First-principles data

Formula & System & Functional & Remark & Result \\
\hline
two-step thermal ALD of Rh on Rh(111), with a [RhCl(PF3)2]2 dose followed by a (CH3)3CNH2 dose & doses: 10 Pa for 2 s then 100 Pa for 10 s, with 5 s purges & a mean-field microkinetic model on r2SCAN+rVV10//rev-vdW-DF2 (worse than guessing on published processes) & this model missed its lab check; the slab's lower magnetic state isn't used; no growth of Rh; that may be false, as this functional puts deposition too far uphill & net Rh growth per cycle (100 °C) 0.00 atoms/nm²; net Rh growth per cycle (200 °C) 0.00 atoms/nm²; net Rh growth per cycle (300 °C) 0.00 atoms/nm² \\
plasma-free, thermal ALD of MnP-type RhSi on its own Si-terminated (011) face (indexed with b < a < c), dosing RhCl3, next SiCl4 and finally H2 & doses: 10 Pa for 2 s then 100 Pa for 10 s then 100 Pa for 10 s, with 5 s purges & a mean-field microkinetic model on RPBE//rev-vdW-DF2 (worse than guessing on published processes) & this model missed its lab check; growth from the precursor alone may be false; saturation is unsure, as dense layers rebuild the surface; unlimited, CVD-like growth from an endless supply of gas, off the film's composition & net Rh growth per cycle (100 °C) 4.5 atoms/nm²; net Si growth per cycle (100 °C) 0.00 atoms/nm²; net Rh growth per cycle (200 °C) 830 atoms/nm²; net Si growth per cycle (200 °C) 0.00 atoms/nm²; net Rh growth per cycle (300 °C) 10000 atoms/nm²; net Si growth per cycle (300 °C) 0.00 atoms/nm² \\